* Cu2ICl (P-4m2, tetragonal): LDA (remark: doubtful: the cell and its end members may not have kept one structure) formation energy referenced to the F-43m phases of CuI and CuCl 30.21 meV per atom